Computed values

Calculations on BaLaNaS3 (Cmcm) with DFT-r2SCAN yield a me* of 0.63 m0.

With MACE-MPA-0 (machine-learned potential), we obtain for VNi6Si (P4/mmm) (uniaxial [100] strain of +0.8%) a total energy per atom referenced to zero strain of 0.478 meV/atom and a σ (uniaxial, tension positive) of 1.741 GPa.